- non-crystalline In–Ga–Zn oxide with [In]:[Ga]:[Zn] = 3:2:1, In atom (neighbours O at 2.04, 2.08, 2.11 and 2.13 Å; nearest metal Ga at 3.24 Å; 5.83 Å from the defect) at an O vacancy (charge +1; the missing O was bonded to 1 In, 1 Ga and 1 Zn; nearest metals In at 2.2 Å, Ga at 2.5 Å, Zn at 2.6 Å, Zn at 2.7 Å and In at 3.4 Å): LAK on r2SCAN geometries (remark: not checked against measurements; a learned potential made the glass; it may ionize in a larger cell; the isotropic part lacks core polarization; this form is never the stable one in HSE06) isotropic hyperfine parameter a for In-115 177 MHz, smallest-magnitude principal value of the ¹¹⁵In hyperfine tensor 176 MHz, second-strongest principal hyperfine coupling to the indium-115 nucleus 177 MHz, principal ¹¹⁵In hyperfine coupling constant of greatest magnitude 179 MHz
- non-crystalline In–Ga–Zn oxide with [In]:[Ga]:[Zn] = 1:1:2, In atom (neighbours O at 2.08, 2.09, 2.15 and 2.17 Å; nearest metal Zn at 3.35 Å; 2.25 Å from the defect) at an O vacancy (charge +1; the missing O was bonded to 2 In and 2 Zn; nearest metals Zn at 1.7 Å, In at 2.3 Å, In at 2.8 Å, Zn at 3.1 Å and Ga at 3.1 Å): LAK on r2SCAN geometries (remark: not checked against measurements; a learned potential made the glass; it may ionize in a larger cell; the isotropic part lacks core polarization; this form is never the stable one in HSE06) isotropic hyperfine parameter a for In-115 103 MHz, smallest-magnitude principal value of the ¹¹⁵In hyperfine tensor 100 MHz, second-strongest principal hyperfine coupling to the indium-115 nucleus 102 MHz, principal ¹¹⁵In hyperfine coupling constant of greatest magnitude 106 MHz
- non-crystalline In–Ga–Zn oxide with [In]:[Ga]:[Zn] = 10:1:1, In atom (neighbours O at 2.11, 2.12, 2.13 and 2.15 Å; nearest metal In at 3.32 Å; 2.16 Å from the defect) with the most spin in its sphere at an O vacancy (charge +1; the missing O was bonded to 4 In; nearest metals In at 2.2 Å, In at 2.3 Å, In at 2.4 Å and In at 2.7 Å): LAK on r2SCAN geometries (remark: not checked against measurements; a learned potential made the glass; it may ionize in a larger cell; the isotropic part lacks core polarization; this form is never the stable one in HSE06) isotropic hyperfine parameter a for In-115 2189 MHz, smallest-magnitude principal value of the ¹¹⁵In hyperfine tensor 2128 MHz, second-strongest principal hyperfine coupling to the indium-115 nucleus 2132 MHz, principal ¹¹⁵In hyperfine coupling constant of greatest magnitude 2306 MHz
- In-Zn-O in the amorphous phase (In:Zn at. ratio 1:2), In atom (neighbours O at 2.08, 2.13, 2.14 and 2.19 Å; nearest metal Zn at 3.09 Å; 1.88 Å from the defect) at an O vacancy (charge +1; the missing O was bonded to 4 In; nearest metals In at 1.9 Å, In at 2.1 Å, In at 2.5 Å, Zn at 2.9 Å and In at 2.9 Å): LAK on r2SCAN geometries (remark: not checked against measurements; a learned potential made the glass; it may ionize in a larger cell; the isotropic part lacks core polarization; this form is never the stable one in HSE06) isotropic hyperfine parameter a for In-115 876 MHz, smallest-magnitude principal value of the ¹¹⁵In hyperfine tensor 840 MHz, second-strongest principal hyperfine coupling to the indium-115 nucleus 847 MHz, principal ¹¹⁵In hyperfine coupling constant of greatest magnitude 941 MHz
- non-crystalline In–Ga–Zn oxide with [In]:[Ga]:[Zn] = 1:2:1, In atom (neighbours O at 2.08, 2.15, 2.19, 2.23, 2.30 and 2.32 Å; nearest metal Ga at 3.17 Å; 4.19 Å from the defect) at an O vacancy (charge +1; the missing O was bonded to 1 In and 2 Zn; nearest metals Zn at 1.8 Å, In at 1.8 Å, Zn at 1.9 Å, Ga at 3.5 Å and Ga at 3.7 Å): LAK on r2SCAN geometries (remark: not checked against measurements; a learned potential made the glass; the isotropic part lacks core polarization; this form is never the stable one in HSE06) isotropic hyperfine parameter a for In-115 125 MHz, smallest-magnitude principal value of the ¹¹⁵In hyperfine tensor 121 MHz, second-strongest principal hyperfine coupling to the indium-115 nucleus 121 MHz, principal ¹¹⁵In hyperfine coupling constant of greatest magnitude 133 MHz
- InGaZnO4 (amorphous, low density, 5.24 g/cm³), In atom (neighbours O at 2.12, 2.13, 2.14, 2.17 and 2.20 Å; nearest metal Zn at 3.12 Å; 5.33 Å from the defect) at an O vacancy (charge +1; the missing O was bonded to 1 Ga and 2 Zn; nearest metals Ga at 1.9 Å, Zn at 2.3 Å, Zn at 2.3 Å, Zn at 3.1 Å and In at 3.7 Å): HSE06 on r2SCAN geometries (remark: not checked against measurements; a learned potential made the glass; this method's Ga and In couplings were 30 to 70% too small in two measured radicals; the isotropic part lacks core polarization; this form is never the stable one in HSE06) isotropic hyperfine parameter a for In-115 137 MHz, smallest-magnitude principal value of the ¹¹⁵In hyperfine tensor 135 MHz, second-strongest principal hyperfine coupling to the indium-115 nucleus 136 MHz, principal ¹¹⁵In hyperfine coupling constant of greatest magnitude 141 MHz
- In-Zn-O in the amorphous phase (In:Zn at. ratio 1:3), In atom (neighbours O at 2.14, 2.17, 2.17, 2.23, 2.30 and 2.35 Å; nearest metal Zn at 3.06 Å; 4.6 Å from the defect) at an O vacancy (charge +1; the missing O was bonded to 1 In and 3 Zn; nearest metals Zn at 1.9 Å, Zn at 1.9 Å, Zn at 2.5 Å, In at 2.6 Å and In at 3.3 Å): DFT-r2SCAN (remark: not checked against measurements; a learned potential made the glass; it may ionize in a larger cell; this method's Ga and In couplings were 30 to 70% too small in two measured radicals; the isotropic part lacks core polarization; this form is never the stable one in HSE06) isotropic hyperfine parameter a for In-115 80.1 MHz, smallest-magnitude principal value of the ¹¹⁵In hyperfine tensor 79.4 MHz, second-strongest principal hyperfine coupling to the indium-115 nucleus 79.6 MHz, principal ¹¹⁵In hyperfine coupling constant of greatest magnitude 81.2 MHz
- amorphous In-Zn oxide (In:Zn = 1:1), In atom (neighbours O at 2.11, 2.16, 2.19, 2.20, 2.26 and 2.37 Å; nearest metal Zn at 2.92 Å; 5.16 Å from the defect) at an O vacancy (charge +1; the missing O was bonded to 2 In and 2 Zn; nearest metals Zn at 1.9 Å, In at 2.0 Å, In at 2.1 Å, Zn at 2.3 Å and Zn at 3.1 Å): LAK on r2SCAN geometries (remark: not checked against measurements; a learned potential made the glass; it may ionize in a larger cell; the isotropic part lacks core polarization; this form is never the stable one in HSE06) isotropic hyperfine parameter a for In-115 73.0 MHz, smallest-magnitude principal value of the ¹¹⁵In hyperfine tensor 71.0 MHz, second-strongest principal hyperfine coupling to the indium-115 nucleus 71.0 MHz, principal ¹¹⁵In hyperfine coupling constant of greatest magnitude 76.0 MHz
- amorphous In-Ga-Zn oxide (In:Ga:Zn = 5:1:6), In atom (neighbours O at 2.05, 2.08, 2.12, 2.25 and 2.47 Å; nearest metal Zn at 2.94 Å; 6.4 Å from the defect) at an O vacancy holding one H (charge 0; as H on metal; the missing O was bonded to 3 In and 1 Zn; nearest metals Zn at 1.9 Å, In at 2.5 Å, Zn at 2.6 Å, In at 2.6 Å and In at 2.8 Å): HSE06 on r2SCAN geometries (remark: not checked against measurements; a learned potential made the glass; the structure isn't a minimum in HSE06; it may ionize in a larger cell; this method's Ga and In couplings were 30 to 70% too small in two measured radicals; the isotropic part lacks core polarization; this form is never the stable one in HSE06) isotropic hyperfine parameter a for In-115 128 MHz, smallest-magnitude principal value of the ¹¹⁵In hyperfine tensor 126 MHz, second-strongest principal hyperfine coupling to the indium-115 nucleus 127 MHz, principal ¹¹⁵In hyperfine coupling constant of greatest magnitude 130 MHz
- amorphous In-Ga-Zn oxide (In:Ga:Zn = 4:2:3), In atom (neighbours O at 2.06, 2.12, 2.15, 2.18 and 2.57 Å; nearest metal Ga at 3.08 Å; 2.17 Å from the defect) at an O vacancy (charge +1; the missing O was bonded to 3 In; nearest metals In at 1.9 Å, In at 2.2 Å, In at 2.3 Å, Ga at 3.0 Å and Zn at 3.1 Å): LAK on r2SCAN geometries (remark: not checked against measurements; a learned potential made the glass; it may ionize in a larger cell; the isotropic part lacks core polarization; this form is never the stable one in HSE06) isotropic hyperfine parameter a for In-115 555 MHz, smallest-magnitude principal value of the ¹¹⁵In hyperfine tensor 533 MHz, second-strongest principal hyperfine coupling to the indium-115 nucleus 534 MHz, principal ¹¹⁵In hyperfine coupling constant of greatest magnitude 599 MHz
- amorphous In-Ga-Zn oxide (In:Ga:Zn = 2:1:2), In atom (neighbours O at 2.07, 2.12, 2.13, 2.15 and 2.21 Å; nearest metal Ga at 3.16 Å; 6.45 Å from the defect) at an O vacancy holding one H (charge 0; as H on metal; the missing O was bonded to 1 In, 1 Ga and 1 Zn; nearest metals Ga at 1.8 Å, Zn at 1.9 Å, In at 2.7 Å, Zn at 3.0 Å and Zn at 3.3 Å): LAK on r2SCAN geometries (remark: not checked against measurements; a learned potential made the glass; it may ionize in a larger cell; the isotropic part lacks core polarization; this form is never the stable one in HSE06) isotropic hyperfine parameter a for In-115 130 MHz, smallest-magnitude principal value of the ¹¹⁵In hyperfine tensor 125 MHz, second-strongest principal hyperfine coupling to the indium-115 nucleus 125 MHz, principal ¹¹⁵In hyperfine coupling constant of greatest magnitude 139 MHz
- amorphous In-Ga-Zn oxide (In:Ga:Zn = 2:3:1), In atom (neighbours O at 2.13, 2.13, 2.14, 2.17 and 2.19 Å; nearest metal In at 3.22 Å; 4.53 Å from the defect) at an O vacancy (charge +1; the missing O was bonded to 2 Ga and 1 Zn; nearest metals Ga at 1.8 Å, Zn at 2.0 Å, In at 2.5 Å, Ga at 3.0 Å and Zn at 3.2 Å): HSE06 on r2SCAN geometries (remark: not checked against measurements; a learned potential made the glass; it may ionize in a larger cell; this method's Ga and In couplings were 30 to 70% too small in two measured radicals; the isotropic part lacks core polarization; this form is never the stable one in HSE06) isotropic hyperfine parameter a for In-115 163 MHz, smallest-magnitude principal value of the ¹¹⁵In hyperfine tensor 160 MHz, second-strongest principal hyperfine coupling to the indium-115 nucleus 160 MHz, principal ¹¹⁵In hyperfine coupling constant of greatest magnitude 169 MHz